Relaxed structures from a DFT study of a Ge vacancy near the interface of HfO2/SiO2 on Si0.5Ge0.5(001) strained to Si

They can include metastable forms and reference structures, such as a clean host or a free molecule. Learned potentials proposed many of the starting structures, and made any amorphous part.

A periodic cell (Ge39H4Hf33O130Si82, charge -1, net moment 1 μB), relaxed in r2SCAN:
288
Lattice="10.8885 0 0 0 10.8885 0 1.0953 -0.3708 38.3968" pbc="T T T"
O 8.249 8.119 0.029
Si 9.412 9.252 0.143
Si 3.987 3.84 0.17
Si 1.916 7.033 0.247
Si 3.971 9.422 0.23
Si 1.546 1.723 0.27
Si 7.159 6.954 0.337
Si 7.432 1.784 0.432
Si 9.056 3.594 0.437
Si 0.14 8.078 1.441
Si 2.769 0.073 1.5
Si 5.586 2.719 1.542
Ge 5.537 8.202 1.523
Si 8.417 0.019 1.576
Si 2.966 5.466 1.58
Ge 10.899 2.772 1.673
Si 8.241 5.39 1.673
Si 4.186 1.362 2.914
Si 9.687 6.765 2.937
Ge 1.468 9.498 2.887
Ge 6.945 9.579 2.943
Ge 1.482 4.177 2.98
Ge 4.247 6.827 3.031
Ge 9.68 1.303 3.116
Ge 6.859 4.07 3.064
Si 5.509 0.003 4.346
Si 2.841 2.723 4.306
Si 8.304 8.139 4.295
Si 8.278 2.715 4.43
Si 10.977 5.466 4.41
Si 2.843 8.204 4.361
Ge 5.556 5.464 4.494
Ge 0.179 10.816 4.457
Ge 6.891 1.338 5.773
Ge 1.538 1.39 5.806
Ge 4.105 4.078 5.797
Si 9.64 4.079 5.802
Ge 1.476 6.832 5.762
Ge 6.981 6.851 5.831
Si 4.189 9.538 5.779
Ge 9.586 9.476 5.785
Si 2.865 0.001 7.203
Si 8.266 -0.013 7.173
Ge 5.519 2.724 7.191
Si 10.978 2.705 7.189
Si 8.303 5.427 7.21
Si 2.798 5.479 7.19
Ge 10.976 8.148 7.223
Si 5.528 8.184 7.19
Si 9.623 1.318 8.558
Ge 4.159 1.381 8.645
Ge 1.462 4.09 8.582
Ge 6.916 4.075 8.614
Si 4.164 6.809 8.56
Ge 6.928 9.521 8.598
Ge 1.465 9.555 8.616
Ge 9.59 6.803 8.661
Si 5.479 5.446 9.945
Ge 5.6 0.047 10.025
Si 10.908 -0.033 10.01
Si 8.27 2.623 9.957
Si 2.832 2.793 10.032
Ge 10.961 5.413 10.047
Si 2.834 8.159 9.971
Si 8.252 8.188 10.074
Ge 1.406 1.38 11.319
Ge 9.491 4.046 11.384
Si 4.254 4.088 11.426
Ge 6.864 6.74 11.371
Ge 1.446 6.852 11.411
Ge 4.175 9.562 11.357
Ge 6.941 1.383 11.537
Si 9.579 9.542 11.514
Si 2.863 0.122 12.677
Si 2.838 5.459 12.728
Ge 10.86 2.66 12.791
Si 7.929 5.154 12.784
Ge 5.55 8.191 12.793
Si 5.804 3.001 12.884
Si 10.885 8.105 12.852
Si 8.226 -0.054 13.032
Ge 1.477 4.068 14.024
Ge 1.484 9.605 14.023
Si 4.314 1.402 14.068
Si 9.429 6.602 14.058
Ge 4.092 6.88 14.199
Ge 9.481 1.442 14.457
Ge 6.903 9.353 14.496
O 5.39 5.695 14.712
Si 2.663 2.509 15.313
Si 10.835 5.246 15.341
Si 0.451 0.277 15.516
Si 3.174 8.792 15.53
Si 4.974 10.445 15.464
O 7.345 4.198 15.717
Si 8.034 7.491 15.756
O 1.576 1.411 15.881
Si 6.52 5.623 15.852
Si 8.595 3.171 16.027
O 9.951 4.1 16.173
H 0.679 6.088 16.322
O 3.165 3.296 16.66
H 5.222 0.014 16.867
O 11.145 10.369 16.947
O 2.405 8.704 17.01
O 5.664 5.583 17.245
O 8.754 7.783 17.265
Si 1.211 9.418 17.862
Si 2.758 3.381 18.216
Si 8.082 2.729 18.304
O 1.255 4.011 18.412
O 10.144 5.861 18.407
O 6.641 3.483 18.521
Si 5.539 4.666 18.547
Si 9.75 7.426 18.501
O 11.109 8.305 18.497
O 2.814 1.899 18.862
O 4 4.23 18.86
O 9.453 3.383 18.97
Si 10.694 4.466 19.025
O 1.931 10.274 19.045
O 7.749 1.342 19.089
Si 2.151 0.793 19.819
O 6.036 5.595 19.773
O 9.019 7.691 19.973
O 0.68 1.38 20.221
O 6.829 10.04 20.27
Si 7.684 0.533 20.488
O 10.929 4.739 20.601
O 9.262 0.259 20.822
O 3.024 0.598 21.167
Si 6.504 5.155 21.245
Si 10.525 1.064 21.386
O 7.956 4.512 21.489
Si 9.293 7.975 21.549
Hf 6.138 8.773 21.593
O 7.144 1.247 21.842
O 5.403 4.105 21.849
O 6.496 6.636 21.939
O 10.475 8.937 21.887
O 3.392 5.746 22.005
Hf 9.861 4.479 22.166
O 4.288 8.221 22.233
O 10.163 2.426 22.265
O 9.437 6.583 22.436
O 7.967 8.568 22.396
O 2.917 3.152 22.504
O 1.683 7.693 22.453
O 11.209 0.287 22.643
Si 3.987 4.344 22.551
Si 3.142 7.176 22.698
O 5.556 10.243 22.849
Hf 3.202 1.036 23.082
Hf 0.808 9.222 23.418
O 11.404 4.842 23.504
O 2.703 9.949 23.588
Hf 7.698 6.637 23.702
Hf 6.681 0.875 23.757
O 4.978 1.927 23.85
O 1.685 1.82 24.088
O 3.938 4.571 24.21
O 6.576 5.002 24.174
Hf 10.535 1.534 24.282
O 8.502 1.974 24.294
O 8.969 4.874 24.314
O 3.458 7.191 24.373
O 5.994 7.614 24.428
Hf 4.568 9.192 24.421
Hf 1.935 3.831 24.526
O 11.583 7.826 24.967
O 10.725 10.587 25.039
Hf 10.533 6.043 25.084
O 8.849 7.474 25.144
O 6.317 10.185 25.166
Hf 7.605 3.598 25.343
Hf 5.14 5.921 25.328
O 3.796 0.344 25.371
O 11.079 3.072 25.59
O 6.664 1.686 25.816
O 1.476 5.481 25.827
Hf 4.629 2.196 25.999
O 2.806 3.006 26.245
O 5.682 4.007 26.279
Hf 2.263 7.327 26.334
O 3.811 8.788 26.33
O 6.796 6.275 26.666
O 3.859 6.034 26.844
O 8.689 9.772 26.841
Hf 6.912 -0.227 27.035
O 9.882 5.999 26.956
Hf 8.385 7.594 27.126
Hf 10.611 10.415 27.099
O 1.532 0.773 27.161
O 8.084 3.757 27.238
O 1.37 9.119 27.185
Hf 3.109 10.484 27.208
O 9.996 1.445 27.343
Hf 1.019 2.712 27.489
O 4.773 0.915 27.654
O 6.558 8.85 27.864
Hf 6.592 4.916 28.226
O 2.046 6.922 28.398
O 10.053 7.955 28.354
O 7.332 1.141 28.487
O 10.464 3.905 28.531
O 2.307 3.805 28.645
Hf 8.954 2.485 28.695
O 4.974 3.7 28.807
Hf 3.468 5.473 28.825
O 8.106 6.17 28.887
Hf 10.036 5.847 29.083
O 5.307 6.407 29.174
O 2.854 9.734 29.181
O 10.704 10.338 29.184
Hf 0.918 8.511 29.299
Hf 5.664 1.883 29.517
O 0.991 1.868 29.658
O 7.37 3.456 29.723
Hf 5.82 8.355 29.693
O 5.478 10.516 29.989
O 3.787 1.521 30.2
O 11.153 6.932 30.434
Hf 2.417 2.978 30.519
O 9.346 1.874 30.591
O 2.967 5.122 30.704
O 7.437 8.219 30.665
Hf 3.671 10.382 30.84
Hf 10.963 0.488 30.899
O 9.595 4.667 31.053
O 4.466 8.489 31.204
O 0.98 9.362 31.206
O 5.904 2.507 31.558
Hf 7.987 3.239 31.714
O 2.004 0.861 31.909
O 1.107 3.691 31.969
Si 7.763 8.397 32.238
Si 10.628 4.504 32.277
O 3.551 3.381 32.384
O 7.117 4.921 32.378
O 9.222 7.828 32.493
Hf 11.215 7.872 32.464
O 9.935 0.082 32.587
O 2.441 7.218 32.575
O 7.517 9.942 32.62
Si 4.881 2.603 32.831
Hf 2.565 5.187 32.778
O 7.858 1.693 32.93
O 11.283 5.815 32.943
O 6.55 7.582 33.048
O 3.257 9.839 33.015
Si 8.461 0.236 33.232
O 4.308 1.115 33.191
O 4.765 5.945 33.242
Si 2.793 0.477 33.305
Hf 4.101 7.955 33.275
O 9.797 3.581 33.363
Si 6.415 5.932 33.391
O 5.468 3.323 34.171
O 11.21 8.727 34.252
O 1.948 0.775 34.608
O 2.484 5.194 34.734
O 7.211 5.831 34.807
O 8.299 0.059 34.853
Si 10.004 3.427 35.033
O 3.458 7.605 35.127
O 11.529 2.875 35.368
O 8.799 2.505 35.55
O 9.278 7.457 35.548
O 3.503 2.525 35.629
O 9.665 4.911 35.558
Si 1.972 1.944 35.748
Si 5.129 2.788 35.697
Si 10.772 8.135 35.685
O 6.211 1.554 35.805
Si 8.51 6.047 35.776
Si 2.472 6.447 35.757
Si 7.825 1.233 35.861
O 11.85 6.976 36.016
O 10.817 9.196 36.941
O 5.446 3.771 36.958
O 1.862 1.236 37.196
O 2.867 5.868 37.22
O 7.886 5.947 37.267
O 8.142 0.77 37.36
H 5.665 9.602 37.379
H 10.617 3.621 37.49
O 3.94 7.938 38.204
O 3.884 2.37 38.386

A periodic cell (Ge39H4Hf33O130Si82, charge -2), relaxed in r2SCAN:
288
Lattice="10.8885 0 0 0 10.8885 0 1.0953 -0.3708 38.3968" pbc="T T T"
O 8.287 8.118 0.012
Si 9.441 9.259 0.145
Si 4.013 3.846 0.169
Si 4.009 9.421 0.232
Si 1.578 1.728 0.274
Si 1.949 7.04 0.255
Si 7.193 6.961 0.345
Si 7.461 1.791 0.437
Si 9.091 3.599 0.436
Si 0.177 8.093 1.443
Si 2.808 0.077 1.496
Si 5.618 2.731 1.542
Ge 5.577 8.211 1.532
Si 8.451 0.027 1.579
Si 3.004 5.473 1.584
Ge 0.05 2.784 1.674
Si 8.284 5.401 1.672
Si 4.224 1.368 2.916
Si 9.731 6.776 2.941
Ge 1.511 9.507 2.89
Ge 1.524 4.183 2.987
Ge 4.295 6.826 3.039
Ge 6.987 9.586 2.952
Ge 9.723 1.31 3.116
Ge 6.901 4.079 3.059
Si 2.886 2.73 4.315
Si 8.353 8.151 4.305
Si 5.553 0.014 4.352
Si 8.323 2.728 4.423
Si 0.138 5.481 4.415
Si 2.893 8.211 4.36
Ge 5.611 5.466 4.506
Ge 0.226 10.829 4.461
Ge 1.582 1.401 5.817
Ge 6.941 1.355 5.768
Ge 4.159 4.077 5.807
Si 9.684 4.092 5.798
Ge 1.536 6.841 5.766
Ge 7.038 6.859 5.84
Si 4.238 9.541 5.781
Ge 9.637 9.494 5.794
Si 2.92 0.01 7.205
Si 8.312 0.013 7.177
Ge 5.579 2.727 7.206
Si 11.02 2.728 7.192
Si 8.367 5.44 7.224
Si 2.862 5.489 7.197
Si 5.579 8.186 7.195
Ge 11.036 8.161 7.221
Si 9.654 1.359 8.569
Ge 1.519 4.105 8.58
Ge 6.965 4.099 8.626
Si 4.235 6.803 8.584
Ge 6.979 9.534 8.589
Ge 1.526 9.56 8.618
Ge 4.224 1.369 8.655
Ge 9.676 6.812 8.672
Si 10.96 -0.005 9.979
Si 8.304 2.666 9.993
Si 2.911 2.816 10.012
Si 5.548 5.446 10.001
Si 2.901 8.161 9.979
Si 8.314 8.201 10.047
Ge 5.653 0.026 10.051
Ge 11.058 5.437 10.078
Ge 1.491 1.388 11.264
Ge 9.537 4.119 11.398
Ge 6.971 6.763 11.388
Ge 4.244 9.515 11.402
Ge 6.936 1.425 11.546
Si 4.319 4.054 11.467
Ge 1.574 6.855 11.47
Si 9.636 9.567 11.465
Si 2.888 0.099 12.656
Ge 10.972 2.707 12.695
Si 3.013 5.485 12.821
Si 10.976 8.179 12.816
Si 8.061 5.273 12.881
Ge 5.628 8.14 12.857
Si 8.271 -0.023 12.952
Si 5.786 2.952 12.997
Si 4.279 1.368 14.05
Ge 1.523 4.108 14.011
Si 9.542 6.754 14.023
Ge 1.535 9.626 14.021
Ge 9.547 1.51 14.271
Ge 4.398 6.719 14.412
Ge 6.96 9.447 14.473
Si 2.649 2.507 15.297
Si 10.85 5.312 15.288
Si 4.99 10.452 15.45
Si 0.441 0.311 15.476
Si 3.241 8.744 15.496
Si 8.495 3.315 15.609
O 7.193 4.329 15.717
Si 6.41 5.79 15.701
Si 8.076 7.587 15.701
O 1.541 1.448 15.903
O 9.812 4.223 16.013
H 0.697 6.039 16.354
O 3.166 3.287 16.651
H 5.223 0.027 16.854
O 8.2 2.306 16.882
O 11.13 10.37 16.895
O 2.422 8.72 16.978
O 5.574 5.705 17.147
O 8.746 7.83 17.255
Si 1.219 9.441 17.805
Si 2.723 3.425 18.188
Si 7.947 2.759 18.398
O 1.191 4.008 18.364
O 10.135 5.901 18.399
O 6.587 3.631 18.485
Si 5.471 4.798 18.459
Si 9.75 7.469 18.475
O 11.116 8.34 18.481
O 3.939 4.339 18.802
O 2.807 1.978 18.914
O 9.354 3.445 18.905
Si 10.633 4.476 18.975
O 1.927 10.327 18.986
O 7.559 1.485 19.3
O 5.954 5.703 19.727
Si 2.131 0.822 19.799
O 9.014 7.72 19.96
O 0.653 1.386 20.223
O 6.774 10.057 20.317
Si 7.637 0.536 20.576
O 10.875 4.7 20.567
O 9.234 0.253 20.779
O 2.989 0.592 21.162
Si 6.448 5.193 21.172
Si 10.486 1.059 21.37
O 7.902 4.543 21.419
Si 9.253 7.977 21.54
Hf 6.084 8.776 21.617
O 5.359 4.134 21.791
O 6.445 6.644 21.931
O 10.422 8.94 21.917
O 7.174 1.194 21.975
O 3.329 5.747 22.003
Hf 9.805 4.474 22.124
O 4.231 8.221 22.24
O 10.096 2.416 22.253
O 9.394 6.575 22.419
O 7.923 8.558 22.395
O 2.903 3.143 22.493
Si 3.957 4.351 22.527
O 1.627 7.693 22.469
O 11.156 0.287 22.639
Si 3.087 7.175 22.703
O 5.491 10.245 22.89
Hf 3.191 1.028 23.069
Hf 0.762 9.23 23.431
O 11.354 4.815 23.482
O 2.659 9.954 23.599
Hf 7.654 6.623 23.685
Hf 6.647 0.837 23.845
O 4.956 1.925 23.882
O 1.659 1.811 24.068
O 3.906 4.575 24.189
O 6.533 4.989 24.167
Hf 10.501 1.537 24.266
O 8.474 1.972 24.346
O 8.923 4.867 24.304
O 3.409 7.189 24.379
O 5.948 7.6 24.419
Hf 4.513 9.181 24.441
Hf 1.905 3.821 24.501
O 11.536 7.826 24.977
O 10.692 10.594 25.043
Hf 10.495 6.033 25.062
O 8.805 7.463 25.131
O 6.281 10.141 25.215
Hf 7.569 3.596 25.345
Hf 5.101 5.909 25.322
O 3.776 0.321 25.392
O 11.056 3.062 25.582
O 1.439 5.473 25.801
O 6.631 1.665 25.862
Hf 4.591 2.185 26.015
O 2.771 3.006 26.234
O 5.646 3.998 26.28
Hf 2.218 7.314 26.335
O 3.772 8.765 26.352
O 6.764 6.262 26.661
O 3.818 6.017 26.842
O 9.854 5.993 26.942
O 8.659 9.77 26.853
Hf 6.872 -0.244 27.075
Hf 8.356 7.584 27.116
Hf 10.582 10.417 27.102
O 1.51 0.768 27.169
O 8.055 3.75 27.241
O 1.335 9.114 27.192
Hf 3.082 10.469 27.223
O 9.979 1.446 27.359
Hf 0.995 2.708 27.479
O 4.747 0.902 27.676
O 6.548 8.817 27.881
Hf 6.565 4.908 28.224
O 2.003 6.904 28.398
O 10.024 7.943 28.352
O 7.318 1.131 28.514
O 10.446 3.905 28.527
O 2.288 3.791 28.644
Hf 8.933 2.487 28.703
O 4.949 3.688 28.811
Hf 3.437 5.466 28.824
O 8.08 6.162 28.881
Hf 10.012 5.845 29.076
O 5.278 6.393 29.175
O 2.822 9.719 29.195
O 10.674 10.331 29.19
Hf 0.885 8.506 29.302
Hf 5.644 1.881 29.522
O 0.973 1.86 29.666
O 7.349 3.458 29.728
Hf 5.808 8.331 29.707
O 5.46 10.49 29.985
O 3.773 1.507 30.212
O 11.123 6.927 30.436
Hf 2.402 2.967 30.521
O 9.33 1.874 30.597
O 2.945 5.112 30.706
O 7.424 8.199 30.683
Hf 3.657 10.365 30.845
Hf 10.946 0.482 30.905
O 9.581 4.661 31.053
O 4.449 8.472 31.21
O 0.954 9.354 31.211
O 5.889 2.505 31.56
Hf 7.971 3.237 31.719
O 1.989 0.849 31.915
O 1.093 3.679 31.971
Si 10.614 4.494 32.275
Si 7.751 8.39 32.254
O 3.538 3.373 32.389
O 7.109 4.922 32.385
O 9.21 7.824 32.511
Hf 11.204 7.863 32.472
O 9.919 0.083 32.592
O 2.429 7.208 32.579
O 7.505 9.938 32.625
Si 4.869 2.596 32.836
Hf 2.55 5.177 32.785
O 7.84 1.688 32.931
O 11.272 5.804 32.942
O 3.248 9.83 33.017
O 6.537 7.58 33.067
Si 8.446 0.234 33.239
O 4.299 1.106 33.189
Si 2.784 0.469 33.309
O 4.758 5.937 33.251
Hf 4.09 7.944 33.284
O 9.786 3.574 33.364
Si 6.408 5.927 33.406
O 5.468 3.316 34.169
O 11.212 8.723 34.252
O 1.948 0.768 34.616
O 2.478 5.193 34.739
O 7.213 5.827 34.816
O 8.289 0.057 34.858
Si 10.003 3.423 35.037
O 3.448 7.603 35.131
O 11.53 2.869 35.36
O 8.796 2.502 35.547
O 9.28 7.458 35.544
O 3.504 2.529 35.619
O 9.668 4.91 35.553
Si 5.131 2.79 35.703
Si 10.774 8.135 35.691
O 6.211 1.553 35.81
Si 1.976 1.942 35.754
Si 8.514 6.048 35.784
Si 2.469 6.443 35.769
Si 7.824 1.232 35.873
O 11.845 6.969 36.017
O 5.459 3.783 36.947
O 10.835 9.204 36.935
O 1.879 1.239 37.201
O 2.876 5.872 37.227
O 7.901 5.951 37.275
O 8.157 0.772 37.366
H 5.703 9.597 37.377
H 10.643 3.618 37.482
O 3.985 7.932 38.192
O 3.916 2.37 38.364

A periodic cell (Ge39H4Hf33O130Si82, charge -2), relaxed in r2SCAN:
288
Lattice="10.8885 0 0 0 10.8885 0 1.0953 -0.3708 38.3968" pbc="T T T"
O 8.298 8.062 0.022
Si 4.013 3.801 0.178
Si 9.441 9.215 0.159
Si 4.016 9.375 0.248
Si 1.578 1.684 0.272
Si 1.948 6.999 0.256
Si 7.459 1.747 0.439
Si 9.09 3.55 0.446
Si 7.193 6.915 0.354
Si 2.804 0.029 1.505
Si 0.178 8.044 1.453
Ge 5.579 8.158 1.548
Si 5.616 2.679 1.551
Si 2.994 5.423 1.588
Si 8.441 10.866 1.583
Ge 0.049 2.728 1.681
Si 8.279 5.346 1.684
Si 4.224 1.313 2.928
Ge 1.515 9.45 2.903
Ge 1.523 4.126 2.996
Si 9.732 6.72 2.95
Ge 4.293 6.766 3.047
Ge 6.99 9.532 2.967
Ge 9.724 1.249 3.12
Ge 6.903 4.015 3.075
Si 2.886 2.673 4.326
Si 8.355 8.094 4.317
Si 8.324 2.655 4.439
Si 0.135 5.418 4.427
Si 2.893 8.148 4.374
Si 5.552 10.841 4.367
Ge 5.608 5.403 4.515
Ge 0.223 10.766 4.472
Ge 1.581 1.338 5.824
Ge 6.95 1.273 5.794
Ge 4.166 4.009 5.823
Si 9.678 4.026 5.81
Ge 1.542 6.767 5.78
Ge 7.035 6.799 5.847
Ge 9.646 9.422 5.814
Si 4.24 9.475 5.798
Si 2.919 -0.056 7.214
Ge 5.586 2.654 7.22
Si 11.015 2.659 7.2
Si 2.873 5.421 7.217
Si 8.356 5.376 7.232
Si 5.578 8.114 7.217
Ge 11.042 8.081 7.239
Si 8.312 10.805 7.211
Si 9.653 1.286 8.579
Ge 1.522 4.031 8.582
Ge 6.951 4.046 8.641
Si 4.238 6.736 8.619
Ge 6.984 9.423 8.64
Ge 1.538 9.482 8.627
Ge 4.232 1.292 8.666
Ge 9.67 6.732 8.686
Si 8.308 2.621 9.983
Si 2.906 2.735 10.013
Si 2.918 8.106 10.016
Si 10.956 10.788 9.975
Ge 5.662 -0.049 10.068
Si 5.525 5.362 10.052
Ge 11.076 5.371 10.077
Si 8.304 8.06 10.118
Ge 1.528 1.259 11.24
Ge 9.617 3.997 11.394
Ge 6.938 1.394 11.521
Si 4.258 3.981 11.508
Ge 6.982 6.573 11.507
Ge 1.56 6.803 11.482
Ge 4.298 9.426 11.456
Si 9.63 9.486 11.47
Si 2.918 0.03 12.681
Ge 11.006 2.533 12.682
Si 10.982 8.13 12.845
Si 8.309 -0.013 12.894
Si 2.92 5.413 12.869
Ge 5.7 8.064 12.93
Si 5.765 2.889 12.99
Si 8.226 5.098 12.985
Ge 1.376 4.042 14.042
Ge 1.527 9.596 14.05
Si 4.242 1.376 14.082
Si 9.571 6.745 14.118
Ge 9.519 1.483 14.308
Ge 4.293 6.713 14.399
Ge 7.011 9.553 14.435
Si 2.593 2.521 15.339
Si 8.432 3.609 15.313
Si 10.487 4.996 15.312
Si 4.996 10.452 15.441
Si 11.322 0.272 15.516
Si 3.249 8.73 15.492
O 7.013 4.457 15.68
Si 8.246 7.889 15.74
Si 6.013 5.723 15.824
O 1.536 1.411 15.938
O 6.95 7 16.189
H 11.214 5.443 16.521
O 8.294 2.623 16.719
O 3.091 3.326 16.694
H 5.238 -0.014 16.857
O 11.193 10.319 16.947
O 2.499 8.696 17.003
O 5.143 5.471 17.184
O 8.989 8.105 17.231
Si 1.303 9.402 17.846
Si 2.647 3.386 18.237
Si 7.969 2.827 18.268
O 1.145 4.02 18.437
O 10.062 5.963 18.427
O 6.538 3.577 18.47
Si 5.347 4.664 18.539
Si 9.824 7.56 18.5
O 11.261 8.289 18.578
O 2.71 1.892 18.839
O 9.328 3.516 18.903
O 3.863 4.17 19.005
Si 10.594 4.546 19.008
O 7.677 1.466 19.118
O 1.996 10.257 19.052
O 5.912 5.652 19.708
Si 2.103 0.784 19.809
O 9.026 7.832 19.947
O 0.609 1.325 20.199
O 6.738 10.136 20.263
Si 7.605 0.625 20.482
O 10.843 4.79 20.591
O 9.169 0.299 20.84
O 2.971 0.647 21.176
Si 6.428 5.223 21.171
Si 10.456 1.083 21.375
O 7.883 4.586 21.439
Si 9.242 8.046 21.533
Hf 6.073 8.84 21.561
O 5.349 4.173 21.82
O 7.071 1.325 21.851
O 6.431 6.698 21.885
O 10.41 8.998 21.938
O 3.328 5.805 21.992
Hf 9.78 4.517 22.141
O 10.109 2.465 22.237
O 4.233 8.279 22.242
O 9.372 6.636 22.401
O 7.897 8.623 22.366
O 2.872 3.204 22.5
Si 3.936 4.404 22.526
O 1.626 7.75 22.462
O 11.145 0.334 22.649
Si 3.085 7.231 22.694
O 5.497 10.301 22.846
Hf 3.165 1.085 23.073
Hf 0.761 9.279 23.436
O 11.344 4.874 23.485
O 2.658 10.005 23.597
Hf 7.637 6.679 23.656
Hf 6.631 0.922 23.753
O 4.933 1.981 23.86
O 1.64 1.864 24.075
O 3.889 4.632 24.188
O 6.526 5.046 24.157
Hf 10.489 1.584 24.265
O 8.457 2.024 24.287
O 8.914 4.916 24.287
O 3.405 7.24 24.37
O 5.944 7.65 24.412
Hf 4.523 9.235 24.411
Hf 1.892 3.876 24.501
O 11.527 7.873 24.976
O 10.686 10.642 25.043
Hf 10.483 6.083 25.056
O 8.789 7.502 25.117
O 6.284 10.216 25.159
Hf 7.559 3.644 25.33
Hf 5.095 5.962 25.314
O 3.767 0.379 25.382
O 11.039 3.113 25.582
O 6.626 1.723 25.815
O 1.429 5.524 25.803
Hf 4.591 2.23 26.005
O 2.767 3.049 26.225
O 5.641 4.047 26.266
Hf 2.219 7.362 26.323
O 3.775 8.819 26.328
O 6.754 6.308 26.66
O 3.813 6.064 26.833
O 8.659 9.802 26.832
O 9.836 6.032 26.933
Hf 6.879 -0.197 27.024
Hf 8.349 7.62 27.104
Hf 10.581 10.451 27.095
O 1.507 0.807 27.162
O 8.047 3.787 27.226
O 1.337 9.153 27.186
Hf 3.081 10.512 27.212
O 9.972 1.48 27.345
Hf 0.989 2.746 27.47
O 4.748 0.94 27.657
O 6.53 8.879 27.857
Hf 6.558 4.943 28.214
O 10.02 7.977 28.345
O 2.006 6.947 28.391
O 7.31 1.169 28.478
O 10.436 3.94 28.518
O 2.28 3.831 28.634
Hf 8.925 2.52 28.689
O 4.947 3.716 28.793
Hf 3.431 5.504 28.813
O 8.072 6.195 28.877
Hf 10.002 5.879 29.07
O 5.272 6.432 29.163
O 2.827 9.756 29.185
O 10.674 10.364 29.181
Hf 0.883 8.537 29.296
Hf 5.643 1.907 29.511
O 0.967 1.896 29.657
O 7.343 3.485 29.719
Hf 5.802 8.374 29.688
O 5.462 10.534 29.985
O 3.767 1.539 30.194
O 11.121 6.954 30.426
Hf 2.401 3 30.507
O 9.321 1.896 30.581
O 2.949 5.141 30.695
O 7.415 8.225 30.665
Hf 3.657 10.399 30.839
Hf 10.943 0.512 30.894
O 9.577 4.682 31.052
O 4.452 8.505 31.199
O 0.949 9.379 31.204
O 5.887 2.525 31.552
Hf 7.969 3.256 31.711
O 1.986 0.871 31.904
O 1.094 3.706 31.961
Si 7.745 8.412 32.236
Si 10.612 4.515 32.274
O 3.539 3.397 32.377
O 7.107 4.939 32.382
O 9.206 7.848 32.492
Hf 11.199 7.887 32.467
O 9.918 0.104 32.579
O 2.427 7.231 32.569
O 7.5 9.96 32.605
Si 4.866 2.615 32.829
Hf 2.549 5.199 32.774
O 7.84 1.708 32.923
O 11.268 5.827 32.935
O 3.24 9.848 33.009
O 6.54 7.599 33.057
Si 8.444 0.251 33.225
O 4.291 1.123 33.171
O 4.758 5.958 33.24
Si 2.776 0.486 33.299
Hf 4.086 7.965 33.277
O 9.793 3.584 33.361
Si 6.407 5.947 33.4
O 5.46 3.322 34.17
O 11.2 8.727 34.257
O 1.939 0.777 34.606
O 2.482 5.196 34.725
O 8.29 0.06 34.842
O 7.205 5.84 34.813
Si 10.005 3.424 35.035
O 3.448 7.607 35.124
O 11.531 2.872 35.365
O 8.8 2.498 35.543
O 9.274 7.452 35.549
O 3.503 2.523 35.621
O 9.663 4.908 35.553
Si 5.131 2.782 35.702
Si 10.77 8.127 35.694
O 6.214 1.547 35.797
Si 1.974 1.939 35.756
Si 8.507 6.043 35.786
Si 2.471 6.441 35.762
Si 7.827 1.227 35.866
O 11.846 6.962 36.005
O 5.459 3.758 36.96
O 10.83 9.179 36.951
O 1.879 1.219 37.195
O 2.873 5.854 37.215
O 7.894 5.927 37.276
O 8.157 0.754 37.355
H 5.715 9.551 37.396
H 10.637 3.573 37.491
O 3.992 7.887 38.204
O 3.925 2.318 38.365
